Computed values

According to r²SCAN+rVV10 with HSE06 band edges, 1L-BN/1L-WSeTe has a conduction-band edge of BN above that of WSeTe of 2.03 eV.

According to r²SCAN+rVV10 with HSE06 band edges, YOI on Cu2WS4 has a conduction-band edge of YOI above that of Cu2WS4 of 1.46 eV.

According to r²SCAN+rVV10 with HSE06 band edges, 1L-ZrSeS/1L-MgAl2Se4 (remark: unreliable, as it has next to no gap) has a conduction-band edge of ZrSeS above that of MgAl2Se4 of -1.51 eV.

At the r²SCAN+rVV10 with HSE06 band edges level, 1L-SrFI/1L-MoS2 shows a conduction-band edge of SrFI above that of MoS2 of 2.39 eV.

At the r²SCAN+rVV10 with HSE06 band edges level, 1L-WTeSe/1L-PtSTe shows a conduction-band edge of WTeSe above that of PtSTe of -0.108 eV.

At the r²SCAN+rVV10 with HSE06 band edges level, 1L-phosphorene/1L-PbI2 shows a conduction-band edge of phosphorene above that of PbI2 of 0.417 eV.

According to r²SCAN+rVV10 with HSE06 band edges, 1L-MoxW1−xS2 (x = 0.5)/1L-PtTe2 has a conduction-band edge of Mo0.5W0.5S2 above that of PtTe2 of -0.0172 eV.

According to r²SCAN+rVV10 with HSE06 band edges, 1L-MgI2/1L-CdPSe3 has a conduction-band edge of MgI2 above that of CdPSe3 of 1.35 eV.

According to r²SCAN+rVV10 with HSE06 band edges, 1L-PtSeTe/1L-WSe2 has a conduction-band edge of PtSeTe above that of WSe2 of -0.197 eV.

According to r²SCAN+rVV10 with HSE06 band edges, 1L-WSe2/1L-PtTe2 has a conduction-band edge of WSe2 above that of PtTe2 of 0.423 eV.

According to r²SCAN+rVV10 with HSE06 band edges, 1L-CaFI/1L-HfSeS has a conduction-band edge of CaFI above that of HfSeS of 2.96 eV.

According to r²SCAN+rVV10 with HSE06 band edges, PtSeTe on WSi2N4 has a conduction-band edge of PtSeTe above that of WSi2N4 of -0.661 eV.

According to r²SCAN+rVV10 with HSE06 band edges, Mo0.25W0.75S2 on PtSeTe has a conduction-band edge of Mo0.25W0.75S2 above that of PtSeTe of -0.148 eV.

According to r²SCAN+rVV10 with HSE06 band edges, 1L-SnS/1L-CdPSe3 has a conduction-band edge of SnS above that of CdPSe3 of 0.869 eV.

At the r²SCAN+rVV10 with HSE06 band edges level, 1L-CdBr2/1L-MoTe2 shows a conduction-band edge of CdBr2 above that of MoTe2 of 0.178 eV.